{"formula": "monoclinic K₃PaTi₂Te₆", "sg": "C2/m", "xc": "r²SCAN+rVV10", "states at the Fermi level [per eV per atom]": 0.22}
{"formula": "LaZr2Co9", "sg": "R-3m", "xc": "r²SCAN", "states at the Fermi level [per eV per atom]": 0.94}